Computed values

PBE gives Al2PSb (R3m) (-2% biaxial strain in the (0001) plane) (remark: without LO-TO splitting) a highest-frequency Γ mode without LO–TO splitting of 416 cm-1.
PET-OMat-S+D3(BJ) (machine-learned potential) predicts that In3Al3PAs5 (P3m1) has a formation energy of -0.27 eV per atom.
r2SCAN+rVV10 gives orthorhombic GeSi3C4 (Pmm2, orthorhombic) (at 4 GPa) a cell volume per atom of 10.9 Å^3/atom.
PBEsol predicts that RhTe2 (Pnnm) (-0.5% uniaxial strain along [010]) has a total energy per atom referenced to zero strain of 0.257 meV/atom and a longitudinal stress in uniaxial tension (+) or compression (−) of -0.637 GPa.
PBE predicts that Zr4RuPt3Si4 (Pm) (+3% uniaxial strain along [010]) (remark: doubtful) has a d_max from Ru to its first coordination shell of 2.483 Å.
PBEsol gives rhombohedral Al2PBi (R3m, rhombohedral) (remark: doubtful) a density of states within about 0.2 eV of the Fermi energy of 0.071 states/eV per atom.
PET-OMAD-S (machine-learned potential) predicts that orthorhombic V3NbC3Si (Immm, orthorhombic) has a compression modulus of 230 GPa.
PBEsol gives trigonal SiGe (P3m1, trigonal) a cell volume per atom of 21.4 Å^3/atom.
PBE predicts that an atomically thin sheet of ZrSSe has a mean NN distance of 2.616 Å, a distance between the outermost atomic planes of 3.028 Å, a lattice parameter a of 3.742 Å and a Zr-site bond length averaged over the 6 nearest neighbours of 2.640 Å.
RPBE+D3 predicts that orthorhombic GaAlNP (Pmc21, orthorhombic) (-1.5% biaxial strain in the (001) plane) has a calculated lowest direct bandgap of 0.387 eV.
r2SCAN gives tetragonal PbSn4S5 (I4/mmm, tetragonal) a formation energy of -0.45 eV per atom.
vdW-DF-C09 gives orthorhombic HfMo3N4 (Cmmm, orthorhombic) a density of states within about 0.2 eV of the Fermi energy of 0.674 states/eV per atom.